Simulation summary

Compound & System & Method & Remark & Axial hyperfine parameter b of ⁹¹Zr (defined by A∥ = a + 2b) [MHz] \\
\hline
m-zirconia & pair made of a Ge dopant on a Zr site and a Ga dopant on a Zr site (Ge_Zr–Ga_Zr), charge 0, spin 1/2, about C1 symmetry, nucleus: Zr with 7 O at 2.04 to 2.37 Å, 4.83 Å from the atom with the most spin & PBEsol on HSE06 geometries & a lower, rearranged state exists; the isotropic part lacks core polarization & -0.38 \\